DFT results

Calculations on CsCrSe₂ in R3̄m with PBEsol+DMFT yield a largest persistent d-electron local moment in the paramagnet of 3.319 μB and a largest unscreened (instantaneous) d-shell local moment of 3.509 μB.

Calculations on RuCo₂Ni₃Al₆ in I4mm with PBEsol+DMFT yield a largest persistent d-electron local moment in the paramagnet of 0.330 μB and a largest unscreened (instantaneous) d-shell local moment of 1.350 μB.

Calculations on SmRuGe in P4/nmm with PBEsol+DMFT yield a largest persistent d-electron local moment in the paramagnet of 0.085 μB, a largest unscreened (instantaneous) d-shell local moment of 1.468 μB and a mass enhancement factor of 1.057.

Calculations on TiNb₃Co₈Al₄ in Pm3̄m with PBEsol+DMFT yield a largest persistent d-electron local moment in the paramagnet of 0.509 μB, a largest unscreened (instantaneous) d-shell local moment of 1.706 μB and a mass enhancement factor of 1.956.

Calculations on MnAu₄Al₂ in I4/mmm with PBEsol+DMFT yield a largest persistent d-electron local moment in the paramagnet of 3.478 μB and a largest unscreened (instantaneous) d-shell local moment of 3.628 μB.

Calculations on Sc2Fe3Al in P63/mmc with PBEsol+DMFT yield a largest persistent d-electron local moment in the paramagnet of 1.196 μB and a largest unscreened (instantaneous) d-shell local moment of 2.102 μB.

Calculations on SrMnPdAs₂ in I4̄m2 with PBEsol+DMFT yield a largest persistent d-electron local moment in the paramagnet of 3.334 μB and a largest unscreened (instantaneous) d-shell local moment of 3.526 μB.

Calculations on CoNi₃Mn₄ in Im3̄m with PBEsol+DMFT yield a largest persistent d-electron local moment in the paramagnet of 3.579 μB and a largest unscreened (instantaneous) d-shell local moment of 3.724 μB.